## amorphous In-Ga-Zn oxide (In:Ga:Zn = 2:1:3), Zn atom (neighbours O at 1.87, 1.89 and 1.90 Å; nearest metal Zn at 3.00 Å; 2.59 Å from the defect) at an O vacancy (charge +2; the missing O was bonded to 2 In, 1 Ga and 1 Zn; nearest metals In at 2.4 Å, In at 2.5 Å, Zn at 2.6 Å, Ga at 2.8 Å and Zn at 2.9 Å)
r2SCAN ΔSCF results
remark: not checked against measurements; a learned potential made the glass; without the cell's charged background, about 0.2 eV higher per unit of positive charge
ΔBE(Zn 2p) relative to the Zn mean in the defect-free film: 1.15 eV

## amorphous mixed oxide of indium, gallium and zinc in the atomic proportions 1:2:1, Zn atom (neighbours O at 1.88, 1.99, 2.05 and 2.10 Å; nearest metal Ga at 2.92 Å; 3.76 Å from the defect) at interstitial H (charge +1; as a hydroxyl; nearest metals Ga at 2.4 Å, Ga at 2.4 Å, Ga at 2.7 Å, Ga at 2.8 Å and Ga at 3.2 Å)
LAK ΔSCF on r2SCAN geometries results
remark: not checked against measurements; a learned potential made the glass; includes a lasting rearrangement of the glass; without the cell's charged background, about 0.2 eV higher per unit of positive charge
ΔBE(Zn 2p) relative to the Zn mean in the defect-free film: 0.17 eV

## amorphous mixed oxide of indium, gallium and zinc in the atomic proportions 2:1:1, Zn atom (neighbours O at 1.90, 1.91 and 2.02 Å; H at 1.70 Å; nearest metal In at 2.97 Å; 1.7 Å from the defect) at an O vacancy holding one H (charge +1; as H on metal; the missing O was bonded to 3 In and 1 Zn; nearest metals Zn at 1.9 Å, In at 2.2 Å, In at 2.4 Å, In at 2.6 Å and In at 3.5 Å)
r2SCAN ΔSCF results
remark: not checked against measurements; a learned potential made the glass; without the cell's charged background, about 0.2 eV higher per unit of positive charge
ΔBE(Zn 2p) relative to the Zn mean in the defect-free film: 0.39 eV

## amorphous GaZnO_x (Ga/Zn = 1/5), Zn atom (with a share of the trapped electrons; neighbours O at 1.95 and 1.99 Å; nearest metal Zn at 2.39 Å; 1.36 Å from the defect) at an O vacancy (charge 0; the missing O was bonded to 4 Zn; nearest metals Zn at 1.4 Å, Zn at 1.9 Å, Zn at 1.9 Å, Ga at 3.3 Å and Zn at 3.5 Å)
HSE06 ΔSCF on r2SCAN geometries results
remark: not checked against measurements; a learned potential made the glass
ΔBE(Zn 2p) relative to the Zn mean in the defect-free film: 0.67 eV

## non-crystalline HfO2 layer over a non-crystalline In3GaZn2O8 underlayer, Zn atom (bonded to 4 O at 1.91 to 2.05 Å; 2.4 Å into the amorphous In3GaZn2O8 from the interface) in a stack
r2SCAN ΔSCF on HSE06 geometries results
remark: atoms' shifts narrowly missed their lab check; one small model of the interface
ΔEB(Zn 2p) referenced to the average line position inside the a-In3GaZn2O8 layer: -0.36 eV

## amorphous mixed oxide of indium, gallium and zinc in the atomic proportions 4:1:1, Zn atom (neighbours O at 1.90, 1.96, 2.02 and 2.08 Å; nearest metal Ga at 2.93 Å; 3.48 Å from the defect) at interstitial H (charge +1; as a hydroxyl; nearest metals Zn at 2.3 Å, In at 2.6 Å, Ga at 2.7 Å, In at 2.7 Å and In at 2.9 Å)
r2SCAN ΔSCF results
remark: not checked against measurements; a learned potential made the glass; includes a lasting rearrangement of the glass; without the cell's charged background, about 0.2 eV higher per unit of positive charge
ΔBE(Zn 2p) relative to the Zn mean in the defect-free film: 0.36 eV

## amorphous mixed oxide of indium, gallium and zinc in the atomic proportions 1:1:2, Zn atom (neighbours O at 1.90, 1.98, 2.02 and 2.06 Å; nearest metal Zn at 3.05 Å; 2.55 Å from the defect) at interstitial H (charge +1; as a hydroxyl; nearest metals Zn at 2.5 Å, Zn at 2.6 Å, In at 2.8 Å, Zn at 2.8 Å and Zn at 2.9 Å)
LAK ΔSCF on r2SCAN geometries results
remark: not checked against measurements; a learned potential made the glass; without the cell's charged background, about 0.2 eV higher per unit of positive charge
ΔBE(Zn 2p) relative to the Zn mean in the defect-free film: -0.18 eV

## amorphous In-Ga-Zn oxide (In:Ga:Zn = 2:1:2), Zn atom (with a share of the trapped electrons; neighbours O at 1.94, 2.00 and 2.04 Å; nearest metal Zn at 2.46 Å; 4.22 Å from the defect) at interstitial H (charge -1; as a hydroxyl; nearest metals Ga at 2.4 Å, Zn at 2.4 Å, Zn at 2.6 Å, Zn at 2.7 Å and Zn at 2.9 Å)
r2SCAN ΔSCF results
remark: not checked against measurements; a learned potential made the glass; metals trap two of the electrons, and in HSE06 such forms are almost never as stable as charge +1; includes a lasting rearrangement of the glass; without the cell's charged background, about 0.2 eV higher per unit of positive charge
ΔBE(Zn 2p) relative to the Zn mean in the defect-free film: 0.12 eV

## amorphous InGaZnO4 of low density (5.24 g/cm³), Zn atom (neighbours O at 1.92, 1.95 and 2.01 Å; H at 1.79 Å; nearest metal Zn at 2.80 Å; 1.79 Å from the defect) at an O vacancy holding one H (charge +1; as H on metal; the missing O was bonded to 1 In, 1 Ga and 1 Zn; nearest metals Zn at 1.8 Å, In at 2.0 Å, Ga at 2.8 Å, Zn at 3.0 Å and Zn at 3.3 Å)
r2SCAN ΔSCF results
remark: not checked against measurements; a learned potential made the glass; the structure isn't a minimum in HSE06; without the cell's charged background, about 0.2 eV higher per unit of positive charge
ΔBE(Zn 2p) relative to the Zn mean in the defect-free film: 0.00 eV

## amorphous mixed oxide of indium, gallium and zinc in the atomic proportions 5:1:6, Zn atom (neighbours O at 1.88, 1.94 and 2.11 Å; H at 1.62 Å; nearest metal Zn at 2.72 Å; 1.62 Å from the defect) at interstitial H (charge -1; as H on metal; nearest metals Zn at 1.6 Å, In at 2.0 Å, Zn at 3.0 Å, Ga at 3.1 Å and Zn at 3.2 Å)
r2SCAN ΔSCF results
remark: not checked against measurements; a learned potential made the glass; usually not the lowest form at this charge; without the cell's charged background, about 0.2 eV higher per unit of positive charge
ΔBE(Zn 2p) relative to the Zn mean in the defect-free film: 0.08 eV

## amorphous GaZnO_x (Ga/Zn = 1/2), Zn atom (neighbours O at 1.95, 2.02, 2.05 and 2.05 Å; nearest metal Zn at 2.77 Å), non-defective cell, melt-quench realization 1
LAK ΔSCF on r2SCAN geometries results
remark: not checked against measurements; a learned potential made the glass
ΔBE(Zn 2p) relative to the Zn mean in the defect-free film: 0.18 eV

## corundum (Al2O3), F–Zn defect pair (FO–ZnAl), charge 0, atom: Zn with 5 O at 1.89 to 2.22 Å and 1 F at 2.36 Å, part of the defect
HSE06 ΔSCF on r2SCAN geometries results
remark: such values missed their lab check, which had only other elements
Zn 2p core-level shift with respect to Zn_Al in the -1 charge state: 0.75 eV

## amorphous mixed oxide of indium, gallium and zinc in the atomic proportions 3:1:1, Zn atom (neighbours O at 1.88, 1.96 and 1.97 Å; H at 1.68 Å; nearest metal Zn at 2.88 Å; 1.68 Å from the defect) at an O vacancy holding two H (charge 0; as two H on metals; the missing O was bonded to 3 In; nearest metals In at 2.0 Å, In at 2.2 Å, In at 2.5 Å, Zn at 2.6 Å and In at 3.6 Å)
LAK ΔSCF on r2SCAN geometries results
remark: not checked against measurements; a learned potential made the glass
ΔBE(Zn 2p) relative to the Zn mean in the defect-free film: -0.26 eV

## ZnO, substitutional As impurity at the Zn site (AsZn), charge +1, atom: Zn with 4 O at 1.94 to 2.12 Å, 3.2 Å from the defect
HSE06 ΔSCF on r2SCAN geometries results
remark: such values missed their lab check, which had only other elements
binding-energy shift of the Zn 2p photoemission peak from its position in the defect-free material: 0.86 eV

## amorphous In-Ga-Zn oxide (In:Ga:Zn = 3:1:2), Zn atom (neighbours O at 1.95, 1.96, 2.00 and 2.08 Å; nearest metal Zn at 2.97 Å; 2.32 Å from the defect) at interstitial H (charge +1; as a hydroxyl; nearest metals Zn at 2.3 Å, Zn at 2.3 Å, In at 2.6 Å, In at 2.9 Å and In at 3.0 Å)
HSE06 ΔSCF on r2SCAN geometries results
remark: not checked against measurements; a learned potential made the glass; without the cell's charged background, about 0.2 eV higher per unit of positive charge
ΔBE(Zn 2p) relative to the Zn mean in the defect-free film: 0.42 eV

## amorphous mixed oxide of indium, gallium and zinc in the atomic proportions 4:2:3, Zn atom (neighbours O at 1.94, 1.94 and 2.01 Å; H at 1.70 Å; nearest metal In at 2.97 Å; 1.7 Å from the defect) at interstitial H (charge -1; as H on metal; nearest metals Zn at 1.7 Å, Zn at 1.8 Å, In at 2.4 Å, In at 3.2 Å and Ga at 3.2 Å)
r2SCAN ΔSCF results
remark: not checked against measurements; a learned potential made the glass; usually not the lowest form at this charge; includes a lasting rearrangement of the glass; without the cell's charged background, about 0.2 eV higher per unit of positive charge
ΔBE(Zn 2p) relative to the Zn mean in the defect-free film: 0.15 eV

## amorphous mixed oxide of indium, gallium and zinc in the atomic proportions 1:3:2, Zn atom (neighbours O at 1.92, 1.96 and 1.98 Å; H at 1.76 Å; nearest metal Ga at 2.96 Å; 1.76 Å from the defect) at interstitial H (charge -1; as H on metal; nearest metals Zn at 1.8 Å, In at 1.8 Å, Ga at 2.6 Å, Zn at 2.9 Å and Zn at 3.0 Å)
LAK ΔSCF on r2SCAN geometries results
remark: not checked against measurements; a learned potential made the glass; usually not the lowest form at this charge; without the cell's charged background, about 0.2 eV higher per unit of positive charge
ΔBE(Zn 2p) relative to the Zn mean in the defect-free film: -0.27 eV

## amorphous mixed oxide of indium, gallium and zinc in the atomic proportions 1:4:1, Zn atom (with a share of the trapped electrons; neighbours O at 1.94, 1.97 and 2.19 Å; nearest metal Ga at 2.37 Å; 2.88 Å from the defect) at interstitial H (charge -1; as a hydroxyl; nearest metals Ga at 2.4 Å, Ga at 2.4 Å, Ga at 2.4 Å, Ga at 2.5 Å and Ga at 2.8 Å)
HSE06 ΔSCF on r2SCAN geometries results
remark: not checked against measurements; a learned potential made the glass; it may ionize in a larger cell; metals trap two of the electrons, and in HSE06 such forms are almost never as stable as charge +1; without the cell's charged background, about 0.2 eV higher per unit of positive charge
ΔBE(Zn 2p) relative to the Zn mean in the defect-free film: -0.57 eV

## amorphous Al2O3 on amorphous InGaZn4O7, Zn atom (bonded to 1 H at 1.69 Å and 3 O at 1.92 to 1.98 Å; bonded to the added H; 1.4 Å into the amorphous InGaZn4O7 from the interface) at an O vacancy with added 2 H (charge +2; 1.4 Å into the amorphous Al2O3 from the interface) in a stack
PBEsol ΔSCF on HSE06 geometries results
remark: atoms' shifts narrowly missed their lab check; one small model of the interface; includes a wider rearrangement of the stack
Zn 2p core-level shift relative to the same atom in the defect-free structure: 0.47 eV
initial-state contribution to the Zn 2p core-level shift relative to the same atom without the defect: 0.80 eV
Zn 2p chemical shift due to final-state effects, relative to the same atom in the defect-free system: -0.33 eV

## atomistic model 2 of the all-amorphous SiO2-on-InGaZnO4 stack, Zn atom (bonded to 1 N at 1.93 Å and 3 O at 1.99 to 2.18 Å; bonded to the added N; 2.1 Å into the amorphous InGaZnO4 from the interface) at N on O's site with added H (charge 0; 0.6 Å into the amorphous InGaZnO4 from the interface) in a stack
HSE06 ΔSCF results
remark: atoms' shifts narrowly missed their lab check; one small model of the interface
core-level shift (CLS) of Zn 2p from its mean binding energy inside the pristine (defect-free) amorphous InGaZnO4: 0.52 eV

## amorphous HfO2 on amorphous InGaZnO4, Zn atom (bonded to 4 O at 1.87 to 2.11 Å; 4.0 Å from the defect's centre; 1.3 Å into the amorphous HfO2 from the interface) at an O vacancy with added F (charge +1; 0.8 Å into the amorphous InGaZnO4 from the interface) in a stack
HSE06 ΔSCF results
remark: atoms' shifts narrowly missed their lab check; one small model of the interface; includes a wider rearrangement of the stack; atoms move off their sites
Zn 2p core-level shift relative to the same atom in the defect-free structure: 0.25 eV

## amorphous InZnO_x (In/Zn = 1/5), Zn atom (with a share of the trapped electrons; neighbours O at 1.95, 1.97 and 1.99 Å; nearest metal Zn at 2.63 Å; 2.49 Å from the defect) at interstitial H (charge -1; as a hydroxyl; nearest metals Zn at 2.4 Å, Zn at 2.5 Å, Zn at 2.5 Å, Zn at 2.6 Å and Zn at 2.7 Å)
HSE06 ΔSCF on r2SCAN geometries results
remark: not checked against measurements; a learned potential made the glass; metals trap two of the electrons, and in HSE06 such forms are almost never as stable as charge +1; includes a lasting rearrangement of the glass; without the cell's charged background, about 0.2 eV higher per unit of positive charge
ΔBE(Zn 2p) relative to the Zn mean in the defect-free film: 0.27 eV

## amorphous mixed oxide of indium, gallium and zinc in the atomic proportions 2:3:1, random atom, pristine
LAK ΔSCF on r2SCAN geometries results
remark: not checked against measurements; a learned potential made the glass
mean Zn 2p binding energy of 4 sites minus that of all Zn atoms in the defect-free film: 0.17 eV
Zn 2p BE shift vs. the defect-free film's Zn mean (lowest of 4 sites): -0.02 eV
Zn 2p binding energy minus its mean over Zn atoms in the defect-free film, highest of 4 sites: 0.42 eV
1σ of the Zn 2p CLS (N = 4 sites): 0.19 eV

## amorphous mixed oxide of indium, gallium and zinc in the atomic proportions 10:1:1, Zn atom (neighbours O at 2.01, 2.04, 2.05, 2.17 and 2.18 Å; nearest metal In at 2.98 Å), non-defective cell, melt-quench realization 2
r2SCAN ΔSCF results
remark: not checked against measurements; a learned potential made the glass
ΔBE(Zn 2p) relative to the Zn mean in the defect-free film: 0.19 eV

## amorphous InZnO_x (In/Zn = 1/1), Zn atom (neighbours O at 1.94, 1.97 and 2.11 Å; H at 1.77 and 1.79 Å; nearest metal In at 2.87 Å; 1.77 Å from the defect) at an O vacancy holding two H (charge 0; as two H on metals; the missing O was bonded to 3 In and 1 Zn; nearest metals Zn at 1.9 Å, In at 2.1 Å, In at 2.2 Å, In at 2.7 Å and Zn at 3.2 Å)
r2SCAN ΔSCF results
remark: not checked against measurements; a learned potential made the glass
ΔBE(Zn 2p) relative to the Zn mean in the defect-free film: 0.01 eV

## amorphous InZnO_x (In/Zn = 1/3), Zn atom (with a share of the trapped electrons; neighbours O at 2.01, 2.05 and 2.05 Å; nearest metal Zn at 2.45 Å; 4.82 Å from the defect) at interstitial H (charge -1; as a hydroxyl; nearest metals Zn at 2.3 Å, Zn at 2.5 Å, Zn at 2.6 Å, In at 2.7 Å and Zn at 3.0 Å)
LAK ΔSCF on r2SCAN geometries results
remark: not checked against measurements; a learned potential made the glass; it may ionize in a larger cell; metals trap two of the electrons, and in HSE06 such forms are almost never as stable as charge +1; without the cell's charged background, about 0.2 eV higher per unit of positive charge
ΔBE(Zn 2p) relative to the Zn mean in the defect-free film: -0.57 eV

## non-crystalline Al2O3 layer over a non-crystalline In3GaZn2O8 underlayer, Zn atom (bonded to 2 O at 1.92 to 2.04 Å and 1 In at 2.60 Å; 1.5 Å from the defect's centre; 2.5 Å into the amorphous In3GaZn2O8 from the interface) at an O vacancy (charge 0; 2.8 Å into the amorphous In3GaZn2O8 from the interface) in a stack
HSE06 ΔSCF results
remark: atoms' shifts narrowly missed their lab check; one small model of the interface; includes a wider rearrangement of the stack
core-level shift (CLS) of Zn 2p from its mean binding energy inside the pristine (defect-free) amorphous In3GaZn2O8: -0.04 eV

## amorphous Al2O3 on amorphous InGa3Zn2O8, Zn atom (bonded to 1 H at 1.68 Å and 3 O at 1.92 to 2.06 Å; bonded to the added H; 0.3 Å into the amorphous InGa3Zn2O8 from the interface) at an O vacancy with added 2 H (charge +2; 0.9 Å into the amorphous InGa3Zn2O8 from the interface) in a stack
PBEsol ΔSCF on HSE06 geometries results
remark: atoms' shifts narrowly missed their lab check; one small model of the interface; includes a wider rearrangement of the stack
core-level shift (CLS) of Zn 2p from its mean binding energy inside the pristine (defect-free) amorphous InGa3Zn2O8: 1.35 eV
Zn 2p initial-state shift with respect to the average binding energy in the interior of the amorphous InGa3Zn2O8 without the defect: 1.54 eV
Zn 2p final-state shift, referenced to the mean peak position in the interior of the pristine amorphous InGa3Zn2O8: -0.19 eV

## amorphous mixed oxide of indium, gallium and zinc in the atomic proportions 1:3:6, Zn atom (neighbours O at 1.94, 2.00, 2.01 and 2.11 Å; nearest metal Zn at 2.87 Å), non-defective cell, melt-quench realization 4
r2SCAN ΔSCF results
remark: not checked against measurements; a learned potential made the glass
ΔBE(Zn 2p) relative to the Zn mean in the defect-free film: 0.53 eV

## non-crystalline HfO2 layer over a non-crystalline InGaZn4O7 underlayer, Zn atom (bonded to 4 O at 1.90 to 2.04 Å; 2.5 Å from the defect's centre; 2.0 Å into the amorphous InGaZn4O7 from the interface) at an O vacancy with added 2 H (charge +2; 0.1 Å into the amorphous InGaZn4O7 from the interface) in a stack
PBEsol ΔSCF on HSE06 geometries results
remark: atoms' shifts narrowly missed their lab check; one small model of the interface; includes a wider rearrangement of the stack
core-level shift (CLS) of Zn 2p from its mean binding energy inside the pristine (defect-free) amorphous InGaZn4O7: 0.02 eV
Zn 2p initial-state shift with respect to the average binding energy in the interior of the amorphous InGaZn4O7 without the defect: 0.10 eV
Zn 2p final-state shift, referenced to the mean peak position in the interior of the pristine amorphous InGaZn4O7: -0.08 eV

## Si, Zn–O defect pair (Zn(Si)–O(i)), charge 0, atom: Zn with 1 O at 2.05 Å and 2 Si at 2.27 Å, part of the defect
HSE06 ΔSCF on r2SCAN geometries results
remark: such values missed their lab check, which had only other elements; one k-point can split like atoms by about 0.3 eV
Zn 2p core-level shift with respect to Zn_Si in the -2 charge state: 1.66 eV

## amorphous Ga-Zn oxide (Ga:Zn = 1:1), Zn atom (with a share of the trapped electrons; neighbours O at 1.99, 2.02 and 2.02 Å; nearest metal Ga at 2.62 Å; 1.97 Å from the defect) at an O vacancy holding one H (charge -1; as H on metal; the missing O was bonded to 1 Ga and 3 Zn; nearest metals Ga at 1.5 Å, Zn at 1.7 Å, Zn at 1.8 Å, Zn at 2.0 Å and Ga at 3.3 Å)
r2SCAN ΔSCF results
remark: not checked against measurements; a learned potential made the glass; metals trap two of the electrons, and in HSE06 such forms are almost never as stable as charge +1; without the cell's charged background, about 0.2 eV higher per unit of positive charge
ΔBE(Zn 2p) relative to the Zn mean in the defect-free film: 0.31 eV